α-arsenic telluride, substitutional chlorine on the tellurium site, 4i site, CN = 3 (As), mean d = 2.80 Å | r²SCAN+rVV10 (remark: this charge state isn't settled) | closest chlorine–arsenic distance, charge state +1 2.61 Å | displacement of Cl from the lattice site in charge state +1 0.24 Å